formula & case & method & remark & result \\
\hline
AlN(0001) with 3/4 ML of F (1 ML = one per top-layer Al atom) & surface Al atom (bonded to 3 N, and to O of the adsorbate; 1.8 Å below the adsorbate-free surface's top heavy atom) beside intact adsorbed H2O, areal coverage of 1.00 per square nanometer & HSE06 ΔSCF on r2SCAN+rVV10 geometries & its lab check passed, but had no case like this; the slab has an unscreened polarization field; the slab's own field lowers the top's lines by roughly 0.55 eV against the substrate's; its calibration, in a metal, may not carry over; a bond of the surface opens & E$_B$(Al 2p3/2) (adsorbate-free surface E$_{vac}$ = 0, calibrated to one experimental line) 80.36 eV \\
pristine surface of amorphous Al$_2$O$_3$ & surface Al atom (bonded to 3 O, and to Cl of the adsorbate; 0.2 Å below the adsorbate-free surface's top heavy atom) beside intact adsorbed SiMe3Cl, areal coverage of 0.90 per square nanometer & r2SCAN ΔSCF on r2SCAN+rVV10 geometries & its lab check passed, but had no case like this; one small patch, and a learned potential made the glass; its calibration, in a metal, may not carry over; at best metastable, as a reacted form is lower & E$_B$(Al 2p3/2) (adsorbate-free surface E$_{vac}$ = 0, calibrated to one experimental line) 79.61 eV \\
adsorbate-free Al(111) & surface Al atom (bonded to 6 Al, and to N of the adsorbate; 0.7 Å above the adsorbate-free surface's top heavy atom) beside the adsorbed product of the step SiH3(NiPr2) → SiH3* + NiPr2*, areal coverage of 0.91 per square nanometer & r2SCAN ΔSCF on r2SCAN+rVV10 geometries & its lab check passed, but had no case like this; the product may have lower forms & Al 2p3/2 core-level binding energy relative to E$_F$ (calibrated against one experimental peak) 72.69 eV; ΔE$_B$(Al 2p3/2) relative to the substrate line 0.04 eV; Al 2p3/2 CLS in the initial-state approximation, relative to the substrate peak -0.08 eV; relaxation contribution to the Al 2p3/2 chemical shift with respect to the substrate peak 0.12 eV \\